First-principles data

We ran PBEsol on P$_\text{O}$ (2-fold site) in Ba1 Ge2 Mg1 O8 Sr2 (#164) (1 in 16) and found that its theoretical maximum gap around the Fermi energy is 2.131 eV and its theoretical energy gap between occupied and unoccupied states is 0.000 eV.

When Al substituting for Si in Zr2Mo2C3Si (P63mc) (16.7% Al) is calculated with PBEsol, the density of states within about 0.4 eV of the Fermi energy is 0.353 states/eV per atom.